{"compound": "silylation channel of the gas-phase WF6 + Si2Cl6 reaction leading to W(SiCl3)F5 + SiCl3F", "method": "PW6B95-D3(BJ)//ωB97X-D3(BJ)", "remark": "not checked against measurements", "reaction enthalpy at 298 K [kJ/mol]": 22.7}
{"compound": "the gas-phase abstraction SiF4 + CH3 → SiF3 + CH3F", "method": "r²SCAN-D4//ωB97X-D3(BJ)", "reaction enthalpy at 298 K [kJ/mol]": 223.0}
{"compound": "gas-phase reaction Nb((CH3)3CN)(N(CH3)2)3 → Nb((CH3)3CN)(CH3NCH2)(N(CH3)2) + HN(CH3)2", "method": "ωB97M(2)//PBE0-D3(BJ)", "remark": "not checked against measurements", "reaction enthalpy at 298 K [kJ/mol]": 232.0}
{"compound": "gas-phase reaction La(NiPr2)3 → La(NHiPr)(NiPr2)2 + propene", "method": "PBE0-D3(BJ)", "remark": "not checked against measurements", "reaction enthalpy at 298 K [kJ/mol]": 87.6, "reaction entropy at 298 K and 1 bar [J/(mol K)]": 196}
{"compound": "gas-phase abstraction WH2Cp2 + NH2 → WHCp2 + NH3", "method": "PW6B95-D3(BJ)//ωB97X-D3(BJ)", "remark": "the same calculation in ωB97M-V missed its lab check on transition metals' reaction enthalpies; strong spin-orbit coupling is left out", "reaction enthalpy at 298 K [kJ/mol]": -139.0}
{"compound": "gas-phase reaction Si(CH3)3(N(C(CH3)(NCH(CH3)2))(CH(CH3)2)) → CH3CH(CH3)NC(CH3)NC(CH3)CH3 + SiH(CH3)3", "method": "RPBE//PBE0-D3(BJ)", "remark": "not checked against measurements", "reaction enthalpy at 298 K [kJ/mol]": 41.5}
{"compound": "gas-phase oxidative-addition pathway from Pt(CH3)2(CO) + Si2H6 to Pt(SiH3)2(CH3)2(CO)", "method": "r²SCAN-D4//ωB97X-D3(BJ)", "remark": "the same calculation in ωB97M-V missed its lab check on transition metals' reaction enthalpies; a species has a lower, rearranged form; the bond is only partly broken in the product", "reaction enthalpy at 298 K [kJ/mol]": -111.9}
{"compound": "gas-phase reaction Sn(iPr)(NMe2)3 + H2O → Sn(iPr)(NMe2)2(OH) + HNMe2", "method": "r²SCAN-D4//PBE0-D3(BJ)", "remark": "not checked against measurements", "reaction enthalpy at 298 K [kJ/mol]": -32.3}
{"compound": "gas-phase formation of Rh(CH3O)(CO)2 and HCl from RhCl(CO)2 and CH3OH by protonolysis", "method": "ωB97M-V//ωB97X-D3(BJ)", "remark": "this method missed its lab check on transition metals' reaction enthalpies", "reaction enthalpy at 298 K [kJ/mol]": 81.4, "Gibbs energy of reaction at 100 °C and 1 bar [kJ/mol]": 85.2, "Gibbs energy of reaction at 200 °C and 1 bar [kJ/mol]": 86.6, "Gibbs energy of reaction at 300 °C and 1 bar [kJ/mol]": 87.9, "Gibbs energy of reaction at 400 °C and 1 bar [kJ/mol]": 89.1}
{"compound": "gas-phase reaction Ru(CH2CHCHCH2)(PhEt) → Ru(CH2CHCHCH2) + PhEt", "system": "PhEt: ethylbenzene", "method": "ωB97M(2)//PBE0-D3(BJ)", "remark": "not checked against measurements; far from the other functionals", "reaction enthalpy at 298 K [kJ/mol]": 360.4}
{"compound": "gas-phase reaction Ni(CH2CHCH2)2 → Ni(CH2CHCH2) + CH2CHCH2", "method": "ωB97M(2)//PBE0-D3(BJ)", "remark": "not checked against measurements; far from the other functionals", "reaction enthalpy at 298 K [kJ/mol]": 418.0}
{"compound": "gas-phase reaction Ir(EtCp)(chd) + NH3 → Ir(NH2)(chd) + EtCpH", "system": "chd: 1,3-cyclohexadiene", "method": "r²SCAN-D4//PBE0-D3(BJ)", "remark": "not checked against measurements", "reaction enthalpy at 298 K [kJ/mol]": 175.4}
{"compound": "gas-phase reaction BH2(SiH3) → BH + SiH4", "method": "PBE0-D3(BJ)", "remark": "not checked against measurements", "reaction enthalpy at 298 K [kJ/mol]": 348.6, "reaction entropy at 298 K and 1 bar [J/(mol K)]": 105}
{"compound": "gas-phase reaction ZrF3 → ZrF2 + F", "method": "r²SCAN+rVV10//PBE0-D3(BJ)", "remark": "not checked against measurements; a ground state's spin is unsure", "reaction enthalpy at 298 K [kJ/mol]": 672.6}
{"compound": "the gas-phase reaction SiCl3OH → SiCl3O + H", "method": "RPBE//PBE0-D3(BJ)", "remark": "not checked against measurements", "reaction enthalpy at 298 K [kJ/mol]": 471.4}
{"compound": "gas-phase reaction SiH3(iPr) → SiH4 + propene", "method": "r²SCAN-D4//PBE0-D3(BJ)", "remark": "not checked against measurements", "reaction enthalpy at 298 K [kJ/mol]": 111.2}
{"compound": "the gas-phase reaction W(NMe2)5 → WH(NMe2)4 + MeN=CH2", "method": "PBE0-D3(BJ)", "remark": "not checked against measurements", "reaction enthalpy at 298 K [kJ/mol]": 135.2, "reaction entropy at 298 K and 1 bar [J/(mol K)]": 189}
{"compound": "gas-phase insertion reaction of SiF2 with AlCl3 giving Al(SiClF2)Cl2", "method": "ωB97M-V//ωB97X-D3(BJ)", "reaction enthalpy at 298 K [kJ/mol]": -64.2, "Gibbs energy of reaction at 100 °C and 1 bar [kJ/mol]": -10.2, "Gibbs energy of reaction at 200 °C and 1 bar [kJ/mol]": 5.2, "Gibbs energy of reaction at 300 °C and 1 bar [kJ/mol]": 20.6, "Gibbs energy of reaction at 400 °C and 1 bar [kJ/mol]": 35.9}
{"compound": "gas-phase reaction Si(CH3)3(N(C(CH3)(NCH3))(CH3)) → Si(CH3)(N(C(CH3)(NCH3))(CH3)) + C2H6", "method": "ωB97M(2)//PBE0-D3(BJ)", "remark": "not checked against measurements", "reaction enthalpy at 298 K [kJ/mol]": 161.3}
{"compound": "gas-phase reaction MoH2Cp2 + Si(NH2)4 → MoH(NH2)Cp2 + SiH(NH2)3", "system": "second reactant: a molecular model of an amino group; surface modeled: silicon nitride", "method": "ωB97M-V//ωB97X-D3(BJ)", "remark": "not checked against measurements", "reaction enthalpy at 298 K [kJ/mol]": 141.7, "Gibbs energy of reaction at 100 °C and 1 bar [kJ/mol]": 131.8, "Gibbs energy of reaction at 200 °C and 1 bar [kJ/mol]": 129.3, "Gibbs energy of reaction at 300 °C and 1 bar [kJ/mol]": 126.8, "Gibbs energy of reaction at 400 °C and 1 bar [kJ/mol]": 124.3}
{"compound": "the gas-phase reaction Ta(NMe2)5 + H2O → Ta(NMe2)4(OH) + HNMe2", "method": "PBE0-D3(BJ)", "remark": "not checked against measurements", "reaction enthalpy at 298 K [kJ/mol]": -46.8, "reaction entropy at 298 K and 1 bar [J/(mol K)]": 42}
{"compound": "gas-phase reaction CH3CHCO → CH3CH + CO", "method": "ωB97M-V//PBE0-D3(BJ)", "remark": "not checked against measurements", "reaction enthalpy at 298 K [kJ/mol]": 311.1}
{"compound": "gas-phase reaction NH3 + cyclo[NHSiH2NHSiH2] → NH2SiH2NHSiH2NH2", "system": "second reactant: a molecular model of a silazane ring of two Si; surface modeled: silicon nitride", "method": "PW6B95-D3(BJ)//ωB97X-D3(BJ)", "remark": "not checked against measurements; a structure keeps a stray imaginary mode", "reaction enthalpy at 298 K [kJ/mol]": -79.5}
{"compound": "gas-phase reaction TeH(iPr) → Te + C3H8", "method": "ωB97M-V//PBE0-D3(BJ)", "remark": "not checked against measurements; spin-orbit coupling is treated only roughly", "reaction enthalpy at 298 K [kJ/mol]": 65.2, "Gibbs energy of reaction at 298 K and 1 bar [kJ/mol]": 33, "Gibbs energy of reaction at 500 K and 1 bar [kJ/mol]": 12, "Gibbs energy of reaction at 700 K and 1 bar [kJ/mol]": -9}